{"formula": "Mo(110) (clean surface)", "case": "ordered monolayer of the carboxylic acid C3H6O2 (R-COOH → RCOO* + ½ H2, R = ethyl), packing density 4.09 molecules/nm², 2 per supercell", "xc": "r2SCAN+rVV10 on rev-vdW-DF2 geometries", "remark": "not checked against measurements", "bare-substrate work function [eV]": 4.77}
{"formula": "Cu(100) (clean surface)", "case": "ordered monolayer of the phosphonic acid C10H6F17O3P (R-PO(OH)2 → RPO3H* + ½ H2, R = 1H,1H,2H,2H-perfluorodecyl), packing density 2.25 molecules/nm², 1 per supercell", "xc": "optB88-vdW on rev-vdW-DF2 geometries", "remark": "not checked against measurements; noisy by about 0.05 eV", "bare-substrate work function [eV]": 4.85}
{"formula": "Ru(0001) (clean surface)", "case": "ordered monolayer of the alcohol C12H26O (R-OH → RO* + ½ H2, R = dodecyl), packing density 5.29 molecules/nm², 1 per supercell", "xc": "optB88-vdW on rev-vdW-DF2 geometries", "remark": "not checked against measurements; noisy by about 0.05 eV", "bare-substrate work function [eV]": 5.31}
{"formula": "Ag(111) (clean surface)", "case": "ordered monolayer of the carboxylic acid C19H38O2 (R-COOH → RCOO* + ½ H2, R = octadecyl), packing density 5.56 molecules/nm², 2 per supercell", "xc": "optB88-vdW on rev-vdW-DF2 geometries", "remark": "not checked against measurements; noisy by about 0.05 eV", "bare-substrate work function [eV]": 4.77}
{"formula": "bare W(110)", "case": "ordered monolayer of the carboxylic acid C12H24O3 (R-COOH → RCOO* + ½ H2, R = 11-hydroxyundecyl), 4.72 molecules per nm², 1 per cell", "xc": "optB88-vdW on rev-vdW-DF2 geometries", "remark": "not checked against measurements; noisy by about 0.05 eV", "bare-substrate work function [eV]": 5.07}
{"formula": "Au(111) (clean surface)", "case": "ordered monolayer of the thiol C11H25NS (R-SH → RS* + ½ H2, R = 11-aminoundecyl), packing density 3.92 molecules/nm², 2 per supercell", "xc": "optB88-vdW on rev-vdW-DF2 geometries", "remark": "not checked against measurements; noisy by about 0.05 eV; without the herringbone reconstruction", "bare-substrate work function [eV]": 5.51}